When orthorhombic ZrO2 (010) (Pnma, #62) (4.0-Å-thick slab) is calculated with PBEsol, the E_vac − E_VBM is 7.39 eV.
We ran PBEsol on alpha-Li2O (111) (13.4-Å-thick slab) and found that its E_vac − E_VBM is 3.98 eV.
When a sheet of InGaS2 is calculated with PBEsol (remark: doubtful), the E_vac − E_VBM is 6.55 eV.
We ran HSE06 on a slab model of the (10-10) surface of ZnSe (≈10 Å thick, Se → O substitution at the outermost Se sites) and found that its E_vac − E_VBM is 6.02 eV.
When orthorhombic ordered Ge0.5Si0.5O2 (100) (Pmn21, #31) (7.0-Å-thick slab) is calculated with HSE06@PBE, the E_vac − E_VBM is 8.33 eV.
In the lab, GaN (P63mc) shows an ionisation energy of 7.5 eV (p-type; sum of electron affinity and band gap). When wurtzite GaN (10-10) (P63mc, #186) (5.6-Å-thick slab) is calculated with HSE06@PBE, the E_vac − E_VBM is 6.58 eV.
When tetragonal ordered Sn0.5Si0.5O2 (110) (I41/amd, #141) (7.0-Å-thick slab) is calculated with HSE06@PBE, the E_vac − E_VBM is 9.23 eV.
When a sheet of Ga4Te2SeS (Cm) (2 layers) is calculated with PBE+D3(BJ) (remark: doubtful), the E_vac − E_VBM is 5.26 eV.
When trigonal In5GaN6 (10-10) (P31m, #157) (15.6-Å-thick slab) is calculated with r2SCAN+D3(BJ), the E_vac − E_VBM is 5.34 eV.
We ran r2SCAN+D3(BJ) on a nanosheet of monoclinic As2Se3 (C2/m, #12) (layer number N = 1) and found that its E_vac − E_VBM is 5.22 eV.
We ran PBEsol on the (11-20) surface of rhombohedral Al4C3 (R-3m) (5.0 Å film) and found that its E_vac − E_VBM is 4.71 eV.
We ran revPBE+D3(BJ) on orthorhombic SnSeS (110) (Imma, #74) (8.0-Å-thick slab) and found that its E_vac − E_VBM is 5.65 eV.
We ran MS2 on antifluorite Na2Se (110) (Fm-3m, #225) (4.8-Å-thick slab) and found that its E_vac − E_VBM is 4.50 eV.
When tetragonal LaNbO4 (001) (I41/a, #88) (5.9-Å-thick slab) is calculated with rev-vdW-DF2, the E_vac − E_VBM is 7.00 eV.
We ran HSE06@PBE on a sheet of HfSn2S6 (R-3) (2 layers) and found that its E_vac − E_VBM is 7.44 eV.
We ran HSE06@PBE on monoclinic ordered Ge0.25Si0.75 (001) (P2/m, #10) (H-terminated 6.8 Å slab) and found that its E_vac − E_VBM is 5.01 eV.